Computed values

Task: estimate the TASK result for Ga_Si near the Si3N4/GaN heterointerface on the polar faces (1.7 Å deep in a-Si3N4 on Ga-face GaN (0001), interface 1, 4 N neighbours) (remark: one site in one model; one charge is only metastable; the glass itself may hold the carrier; the same calculation in HSE06 missed its lab check).
Answer: transition level above valence band of GaN (0/-1) 0.14 eV

Q: What does r²SCAN give for Mg_{Ti} in anatase (TiO2) (spin-polarized, total moment 2 μB at charge state +2 and 1 μB at charge state +1) (remark: the same atoms are lower as another defect; one charge would lose its carrier to a band; the host also self-traps holes; such energies were too low in their lab check)?
A: The vertical photoionization energy (hole release from charge +2) is 0.99 eV.

Task: estimate the r2SCAN+rVV10//rev-vdW-DF2 result for SiH3CH3* → SiH2CH3* + H* on Cl-precovered Co/Si-terminated CoSi(100) (8.5 Cl/nm²) (periodic surface cell of 1.17 square nanometres) (remark: the same calculation in rev-vdW-DF2 missed its lab check on clean surfaces' barriers; the surface itself rearranges; the energy of spin polarization is rev-vdW-DF2's; the slab's lower magnetic state isn't used).
Answer: activation barrier from the adsorbed reactant 0.89 eV and energy of the transition state relative to the gas-phase reactant 0.61 eV

Q: What does RPBE on r2SCAN geometries give for Ti on Mo's site in amorphous Mo2C (mean over sites) (remark: not checked against measurements; a learned potential made the glass; sites were chosen for an easy hop of the host's atom)?
A: The binding energy to a neighbouring Mo vacancy (positive if they attract) is 0.09 eV, the barrier to hop into a neighbouring Mo vacancy is 0.62 eV and the activation energy of the vacancy hop relative to Mo's own (barrier difference less binding) is -0.45 eV.